Calculated properties

formula	symmetry	system	method	remark	result
ordered TiNb0.5Ta0.5Co2Si2	#25	-	DFT-HSE06	-	cell volume per atom 13.0 Å³/atom
TaRu	-	(010) film, thickness ~10 Å, Co replacing the outermost Ru atoms	mBEEF	-	mean density of states in a window of roughly ±0.2 eV centred on E_F 0.769 states/eV per atom; electron spin polarization in an energy window around E_F -8.08 %; largest atomic spin magnetic moment 1.304 μB
Al6C3N2	#166	substitutional Se impurity at the C site (6-fold site), site fraction 1/12	DFT-r2SCAN	-	ΔE_sub 2.66 eV
MoFe4	#139	(101)-oriented surface, d_slab = 8.4 Å	WC	-	electron work function 3.83 eV
Mg2CdZn3S6	P31m	-	DFT-PBEsol	-	formation energy from the elements -0.96 eV/atom
BaSrCa2Pt	#10	substitutional Zr impurity at the Ca site, site fraction 1/12	DFT-r2SCAN	-	ΔE_sub 1.25 eV
Mo3GaB3	#44	-	SevenNet-0 (machine-learned potential)	-	formation energy from the elements -0.46 eV/atom
RbCdInCl6	#149	(11-20)-oriented surface, d_slab = 13.3 Å	DFT (LDA)	doubtful: it includes the strain energy of another functional's geometry	E_surf 0.24 J m-2
Zr2CuAs4	P-4m2	neutral As vacancy (site 2 of 3), 28-atom cell	HISS	-	mean density of states in a window of roughly ±0.4 eV centred on E_F 0.177 states/eV per atom
Co7Pt	#225	-	OFR2	-	cell volume per atom 11.1 Å³/atom
ZnVAlO4	#74	neutral vacant O site (next to 2 Al, 1 V and 1 Zn), simulation box of 28 atoms	DFT-r2SCAN	-	mean density of states in a window of roughly ±0.4 eV centred on E_F 0.124 states/eV per atom; electron spin polarization in an energy window around E_F 99.79 %; total spin magnetic moment of the cell 8 μB; largest atomic spin magnetic moment 1.663 μB
RbCeS2	#166	-	DFT-r2SCAN	-	total magnetic moment per atom 0.25 μB per atom
CsO3Cl	#160	(11-20)-oriented surface, d_slab = 9.5 Å	DFT-PBEsol	-	electron affinity (EA) 1.13 eV
BaMgPt2Al	I-4m2	(100) surface, 4.3 Å film	MVS	-	electron work function 2.50 eV
Zr4Al	I4/m	(110) surface, 14.9 Å film	DFT-HSE06	-	electron work function 3.34 eV
La2AuZnSi2	#187	(11-20)-oriented surface, d_slab = 6.4 Å	DFT-PBEsol	-	mean density of states in a window of roughly ±0.2 eV centred on E_F 0.657 states/eV per atom